Simulation summary

We ran GGA-PBEsol on Pd5Ir in P-6m2 and found that its lowest zone-center optical phonon frequency (negative if imaginary) is 35.78 cm-1.
When the (11-20) surface of CoMgK2H6 in P-3m1 (11.5 Å film) is calculated with SG4, the calculated E_gap is 0.00 eV.